[HSE12s] Al2CuRh3 (#123), Ga_Al, 1 in every 8 substituted: density of states within about 0.4 eV of the Fermi level = 0.321 states/eV per atom
[r2SCAN] Nb2ZrN3 (#155), C_N, dopant: C, 16.7%: density of states within about 0.4 eV of the Fermi level = 0.365 states/eV per atom
[r2SCAN] ordered AlP0.5As0.5 (#123): density of states within about 0.4 eV of the Fermi level = 0.285 states/eV per atom, shear modulus (Hill average) = 46.84 GPa, Young's modulus (Hill average) = 121.5 GPa, elastic constant C11 = 160.4 GPa, elastic constant C12 = 76.41 GPa, elastic constant C13 = 62.73 GPa
[r2SCAN] La4PtPd3 (Pmm2), neutral Pd-on-Pt antisite, 32-atom cell: density of states within about 0.4 eV of the Fermi level = 0.750 states/eV per atom
[r2SCAN] Hg19Rb5 (#87), Al_Hg (4-fold site), 1 in every 19 substituted: density of states within about 0.4 eV of the Fermi level = 0.380 states/eV per atom
[optPBE-vdW] Zr7TaC4N4 (Pm), Mo substituting for Zr (site 3 of 7), 1 in 21: density of states within about 0.4 eV of the Fermi level = 0.321 states/eV per atom
[r2SCAN] InZr2N (#194), Pb_In, 1 in every 8 substituted: density of states within about 0.4 eV of the Fermi level = 0.396 states/eV per atom
[LAK] ordered WMo2Al0.5Ga0.5 (#47): density of states within about 0.4 eV of the Fermi level = 0.397 states/eV per atom
[r2SCAN] RuZr6Te2 (#157), P_Te, 1 in every 6 substituted: density of states within about 0.4 eV of the Fermi level = 0.730 states/eV per atom
[r2SCAN+rVV10] BiGa3Sb2Se6Te3 (#157): density of states within about 0.4 eV of the Fermi level = 0.119 states/eV per atom
[PBEsol] GeCu2O4 (Fddd), Ta substituting for Ge, 1 in 4 (remark: not the ground state): density of states within about 0.4 eV of the Fermi level = 0.281 states/eV per atom, spin polarisation near the Fermi level = -49.36 %, net spin moment of the cell = 6.923 μB, largest spin moment on one atom = 0.541 μB
[r2SCAN+SOC] In3Ir (#136), Hg_In (2-fold site), 1 in every 24 substituted: density of states within about 0.4 eV of the Fermi level = 0.315 states/eV per atom
[r2SCAN] Mn2VTiS8 (#2): density of states within about 0.4 eV of the Fermi level = 0.268 states/eV per atom, spin polarisation near the Fermi level = 71.51 %, largest spin moment on one atom = 3.141 μB
[mTASK] PtMo12Ge3 (#47), V_Mo^0 (site 3 of 5), 32-atom supercell: density of states within about 0.4 eV of the Fermi level = 0.593 states/eV per atom
[r2SCAN] AgCoRuNb (#47): density of states within about 0.4 eV of the Fermi level = 0.556 states/eV per atom, spin polarisation near the Fermi level = -16.06 %, largest spin moment on one atom = 1.493 μB
[r2SCAN] Co12Mo2WNb (#44), V_Co^0 (site 2 of 6), 32-atom supercell (remark: doubtful): density of states within about 0.4 eV of the Fermi level = 0.689 states/eV per atom, spin polarisation near the Fermi level = -6.72 %, net spin moment of the cell = 11.42 μB, largest spin moment on one atom = 1.238 μB
[r2SCAN] Zn2AlGa2RuSc3 (#38): density of states within about 0.4 eV of the Fermi level = 0.697 states/eV per atom, shear modulus (Hill average) = 44.05 GPa, Young's modulus (Hill average) = 115.0 GPa, energy of mixing from Sc3RuGa2Al3 and Sc3RuGa2Zn3 in the P-62m structure = -0.162 meV/atom, Poisson's ratio (Hill average) = 0.305, longitudinal speed of sound in a polycrystal = 5.272 km/s
[r2SCAN] PdPt2Si4 (#166), Ir_Pt, 1 in every 8 substituted: density of states within about 0.4 eV of the Fermi level = 0.305 states/eV per atom
[HSE06] TaIrSi (Pnma), Hf substituting for Ta, 1 in 8: density of states within about 0.4 eV of the Fermi level = 0.223 states/eV per atom
[MS-PBEl] PdMoTi2 (#123), vanadium-for-Mo substitution, 1 in every 8 substituted: density of states within about 0.4 eV of the Fermi level = 0.771 states/eV per atom
[PBEsol] Co9YSi2 (#141), Al_Si, 1 in every 4 substituted: density of states within about 0.4 eV of the Fermi level = 1.207 states/eV per atom, spin polarisation near the Fermi level = -41.02 %, net spin moment of the cell = 18.61 μB, largest spin moment on one atom = 1.150 μB
[SOGGA] YRh3B2 (P6/mmm), Al substituting for B, 1 in 12: density of states within about 0.4 eV of the Fermi level = 0.381 states/eV per atom
[optB88-vdW] CuRu2Ti3 (#123): density of states within about 0.4 eV of the Fermi level = 0.707 states/eV per atom
[HLE17] Pd2Ti (#139): density of states within about 0.4 eV of the Fermi level = 0.664 states/eV per atom
[HSE06] HfTiN2 (R-3m): density of states within about 0.4 eV of the Fermi level = 0.334 states/eV per atom
[r2SCAN] Ga5MnSc6 (#71), Zr_Sc (next to 6 Ga, 2 Mn and 6 Sc), 1 in every 12 substituted: density of states within about 0.4 eV of the Fermi level = 0.358 states/eV per atom
[r2SCAN] ordered Ta0.5Nb0.5N (#150), F_N (next to 2 Nb and 3 Ta), 1 in every 18 substituted: density of states within about 0.4 eV of the Fermi level = 0.239 states/eV per atom
[r2SCAN] MoMgF6 (#148), V_Mg^0, 32-atom supercell (remark: doubtful: it relaxed to a cell whose proportions differ from the given one's by over 8%): density of states within about 0.4 eV of the Fermi level = 0.259 states/eV per atom, spin polarisation near the Fermi level = 99.74 %, net spin moment of the cell = 6 μB, largest spin moment on one atom = 1.302 μB
[r2SCAN] Ta3Fe3Co5Sn (Cm): density of states within about 0.4 eV of the Fermi level = 1.014 states/eV per atom, spin polarisation near the Fermi level = -16.38 %, largest spin moment on one atom = 2.436 μB
[HISS] La2InGe2 (P4/mbm), Pb substituting for In, 1 in 6: density of states within about 0.4 eV of the Fermi level = 0.358 states/eV per atom
[BEEF-vdW] Cu3SbSe4 (#121): density of states within about 0.4 eV of the Fermi level = 0.461 states/eV per atom
[PBEsol] InIr2Sc (#123), Pd_Ir, 1 in every 16 substituted: density of states within about 0.4 eV of the Fermi level = 0.255 states/eV per atom